Computed values

| compound | space group | functional | result | measured |
|---|---|---|---|---|
| Li2Cd5 | P4/mbm | PET-OMAD-S (machine-learned potential) | incompressibility 43 GPa | - |
| rhombohedral NbNaS$_3$ | R3c, rhombohedral | r²SCAN | atomic volume 21.8 Å^3/atom | - |
| wurtzite indium arsenide | P6$_3$mc, hexagonal | SevenNet-0 (machine-learned potential) | incompressibility 40 GPa | InAs (cubic, F-43m): bulk modulus 58 GPa |
| monoclinic sodium plumbite | C2/c, monoclinic | vdW-DF2 | average electron effective mass 0.81 mₑ | - |